DFT results

We ran PBEsol on MgHfTiO5 (space group Amm2, No. 38) (-1.2% uniaxial strain along [001]) and found that its cell parameter a is 10.19 Å, its b-axis length is 3.873 Å, its unit-cell edge length c is 9.860 Å, its mass density is 5.646 g/cc, its average nearest-neighbor distance is 1.948 Å and its shortest center-to-vertex distance in the Hf coordination polyhedron is 1.961 Å.

When Zr2WMoS8 (space group P3m1) (-1.5% uniaxial strain along [1-100]) is calculated with PBE+D3(BJ), the cell parameter a is 3.302 Å, the unit-cell edge length c is 24.16 Å, the mass density is 5.179 g/cc, the average nearest-neighbor distance is 2.475 Å, the shortest center-to-vertex distance in the S coordination polyhedron is 2.428 Å and the largest S–ligand distance in the first coordination shell is 2.527 Å.